- Cd4 Ge1 O8 Sn1 (space group C2/m, #12), +1.5% biaxial strain in the (010) plane, other dimensions held: DFT-r2SCAN minimum optical phonon frequency ω_min at the Γ point (imaginary modes negative) 60.26 1/cm
- Ga1 Mn2 Si1 (space group P4/mmm, #123): DFT-HSE06 (remark: doubtful) minimum optical phonon frequency ω_min at the Γ point (imaginary modes negative) 83.44 1/cm
- Mo1 Pt2 (space group Immm, #71), -2% uniaxial strain along [010]: DFT-r2SCAN minimum optical phonon frequency ω_min at the Γ point (imaginary modes negative) 112.6 1/cm
- Br3 Cl1 Hg1 Na2 (space group Cm, #8): DFT-PBEsol minimum optical phonon frequency ω_min at the Γ point (imaginary modes negative) 32.48 1/cm, average high-frequency dielectric constant 3.714, orientationally averaged refractive index in the long-wavelength limit 1.927